elementary step MoCl5* → MoCl4* + Cl* on Cl-covered Mo(110) with 8.0 preadsorbed Cl atoms per nm², lateral cell area: 1.12 nm² by optB88-vdW//rev-vdW-DF2 (remark: the same calculation in rev-vdW-DF2 missed its lab check on clean surfaces' barriers; the barrier may be too high, as the path starts above the reactants' lowest state; the layer rearranges into a higher form than its reference, and a lower one may exist; the barrier may be too low, as DFT didn't follow the whole path; any barrier to entering the layer is left out) => E_TS relative to the gas-phase reactant -0.59 eV
Sn-doped InGaZnO4 (R3m, 6.25% of In sites, 7.7×10²⁰ cm⁻³), gallium and zinc occupying different crystal layers, neutral dopant superlattice, r2SCAN cell parameters of the undoped host, SOC excluded by TASK on r²SCAN geometries (remark: the same calculation in HSE06 missed its lab check) => Burstein–Moss shift ΔE_BM (undoped host, rigid bands, same electron concentration) 0.922 eV, optical mass for the same number of electrons added to the frozen bands of the undoped host 0.402 m₀, unscreened plasma energy of the undoped host in the rigid-band approximation at the same electron concentration 1.62 eV
electron-impact fragmentation of N2H gas into the anion NH⁻ and the atomic cation N⁺, parent molecule: diazenyl radical by CCSD(T)//ωB97X-D3(BJ) (remark: not checked against measurements; the neutral has a lower form) => E_th (thermochemical, 0 K) 20.03 eV
individual O atom on the (0001) surface of Ru by PBEsol (remark: not checked against measurements) => adatom adsorption energy E_ads (gas-phase atom as zero, negative if bound) -6.497 eV
Al-doped InGaZnO4 (R3m, 4% of Zn sites, 4.9×10²⁰ cm⁻³), gallium and zinc occupying different crystal layers, neutral dopant superlattice, r2SCAN cell parameters of the undoped host, SOC excluded by LAK on r²SCAN geometries (remark: the same calculation in HSE06 missed its lab check) => calculated change in the gap between the host-like VBM and CBM on doping 0.013 eV
gas-phase dissociation InH(NMe3)⁺ → InH⁺ + NMe3 by ωB97M-V//ωB97X-D3(BJ) (remark: not checked against measurements) => energy of dissociation at 0 K 1.85 eV
the gas-phase dissociative ionization e⁻ + HfCl2(NH2)2 → HfCl(NH2)2 + Cl⁺ + 2 e⁻ by CCSD(T)//ωB97X-D3(BJ) (remark: not checked against measurements) => E_th (thermochemical, 0 K) 18.25 eV
monoclinic ZrO2, space group P21/c, ε_xx = ε_yy = +1% referred to the polar phase's (001) plane, this phase's own lowest-energy orientation by r²SCAN+rVV10 => effective coordination number of Zr 6.8, mean bond length around Zr 2.150 angstrom, effective coordination number of O 3.4, mean bond length around O 2.150 angstrom
Si–C bond cleavage by HF in the low-k organosilicate cluster model SiF3-CH3 in aqueous solution, 1 further explicit water, etchant at 1 mol/L, associative path by LC-ωPBE-D3(BJ)/SMD//B3LYP-D4 (remark: this method missed its lab check) => ΔG(separated reactants → reactant complex) at 25 °C 29.1 kJ/mol, ΔG_IM relative to the sum of the isolated reactants (adduct intermediate, T = 25 °C) 52.5 kJ/mol, Gibbs energy of the second transition state relative to the separated reactants (Si-O forms, Si-C breaks and H transfer, 25 °C) 145.8 kJ/mol, free energy of the product complex with respect to the isolated reactants at 25 °C -48.9 kJ/mol
hexagonal gallium mononitride, oxygen-for-nitrogen substitution (O_N), lowest-energy configuration for each charge state by r2SCAN (remark: not checked against measurements) => P_min (q = +1, E_F at VBM), lowest principal value of the elastic dipole tensor P_ij (P > 0 for expansion) -1.2 eV, second-largest principal value of the elastic dipole tensor P_ij at q = +1 with the Fermi level at the valence band edge (positive sign for expansion) 2.2 eV, elastic dipole tensor, max. principal value (q = +1, E_F at VBM, > 0 for expansion) 2.2 eV
reaction TeBr(NH2)(g) + e⁻ → TeBr⁻(g) + NH2(g) by PBE0-D3(BJ)//ωB97X-D3(BJ) (remark: not checked against measurements) => E_th (thermochemical, 0 K) -0.01 eV
amorphous In-Ga-Zn oxide (In:Ga:Zn = 4:2:3), In atom (bonded to 5 O; 2.57 Å from the defect) at interstitial H (charge +1; as a hydroxyl; nearest metals In at 2.6 Å, In at 2.7 Å, Zn at 2.9 Å, In at 3.2 Å and In at 3.3 Å) by LAK on r²SCAN geometries (remark: such values missed their lab check, which had only other elements; a learned potential made the glass) => ¹¹⁵In NMR quadrupolar coupling parameter C_Q 91 MHz
H-terminated Ge(110), reaction SnCl4(g) + H* → SnCl3* + HCl(g) (exchange with a surface group; the two bonds swap partners) at a surface Ge atom, lateral cell area of 1.36 nm² by RPBE//r²SCAN+rVV10 (remark: not checked against measurements) => energy of adsorption before reaction, with negative values for bound states 0.20 eV, overall reaction energy, from separated reactants to separated products 0.12 eV, ΔE_rxn from the separated reactants to the adsorbed products, prior to desorption 0.13 eV, desorption energy of the gaseous product -0.01 eV
amorphous InGaZnO4 (cooled at 270 K/ps), Zn atom (with a share of the trapped electrons; neighbours O at 1.90, 1.97 and 2.48 Å; nearest metal Zn at 2.68 Å; 1.4 Å from the defect) at an O vacancy (charge 0; the missing O was bonded to 1 In and 2 Zn; nearest metals Zn at 1.4 Å, In at 1.7 Å, Zn at 1.8 Å, In at 3.2 Å and Zn at 3.5 Å) by r2SCAN (remark: a learned potential made the glass; the structure isn't a minimum in HSE06) => increase in s-electron count within the atomic sphere relative to the same atom without the defect 0.06
a-Si3N4 surface bearing 4.3 NH2 groups and 4.3 NH groups per nm², reaction N-H* + MoCp2H2 → N-MoH(C5H5)2* + H2 (MoCp2H2 = bis(cyclopentadienyl)dihydridomolybdenum) at a full inhibitor layer of acetylacetone (enol) (bound by Hacac + NH2* → C5H7O2* + NH3; 3.4 per nm²), less one molecule per cell,, slab cell with a surface area of 1.16 nm² by r²SCAN+rVV10 (remark: not checked against measurements; its edge-sharing tetrahedra may be unusually reactive; one patch of a glass that a learned potential made; the separated products may be too high; the slab has a lower form) => energy of the separated products relative to the separated reactants 0.99 eV
amorphous oxide of In and Zn in the atomic ratio 1:3, Zn atom (with a share of the trapped electrons; neighbours O at 1.98, 2.06 and 2.07 Å; nearest metal Zn at 2.61 Å; 1.7 Å from the defect) at an O vacancy (charge 0; the missing O was bonded to 1 In and 3 Zn; nearest metals Zn at 1.7 Å, Zn at 1.8 Å, In at 2.0 Å, Zn at 2.4 Å and In at 3.3 Å) by LAK on r²SCAN geometries (remark: such values missed their lab check; a learned potential made the glass) => ⁶⁷Zn quadrupole coupling C_Q (eQV_zz/h) 11.4 MHz, η (EFG) 0.66